First-principles data

With PBE0-D3(BJ)//ωB97X-D3(BJ), we obtain for the gas-phase reaction Hf(CH₃O)₂(NH₂)₂ + NH₃ → Hf(CH₃O)(NH₂)₃ + CH₃OH (remark: the same calculation in ωB97M-V missed its lab check on activation energies; the saddle lies below the separated products) an enthalpy barrier at 298 K with respect to the free reactants on the singlet potential energy surface of 15.5 kJ/mol.

Calculations on the gas-phase protolysis Rh(EtCp)(CO)2 + PH₃ → Rh(PH₂)(CO)₂ + EtCpH (EtCpH: 1-ethylcyclopentadiene) with PW6B95-D3(BJ)//ωB97X-D3(BJ) (remark: the same calculation in ωB97M-V missed its lab check on activation energies; the saddle lies below the separated products) yield an enthalpy barrier at 298 K with respect to the free reactants on the singlet potential energy surface of 90.3 kJ/mol.